OFR2 gives Magnéli phase Ti6O11 (remark: doubtful: it includes the strain energy of another functional's geometry) a formation energy of -3.16 eV per atom. In the lab, it shows a formation enthalpy of -5248.1 kJ/mol (298 K). PET-MAD-S 1.6 (machine-learned potential) predicts that ordered Tl8Al0.5Ga0.5 [No. 12] has a formation energy of 0.07 eV per atom. r2SCAN predicts that Pd2CoSe4 [No. 12] has a formation energy of -0.27 eV per atom. PBEsol predicts that BiAu2Pd2 [No. 127] has a formation energy of -0.08 eV per atom. MS1 gives VBiSrO5 [No. 2] (remark: doubtful: it includes the strain energy of another functional's geometry) a formation energy of -2.39 eV per atom. HSE06 predicts that Cu4Ag [No. 139] (remark: doubtful: it includes the strain energy of another functional's geometry) has a formation energy of 0.06 eV per atom. PET-OMAD-S (machine-learned potential) gives GaSi2GeC3N [No. 6] a formation energy of -0.21 eV per atom. PET-OMAD-S+D3(BJ) (machine-learned potential) predicts that Hg3Mg2Te3SSe [No. 20] has a formation energy of -0.43 eV per atom.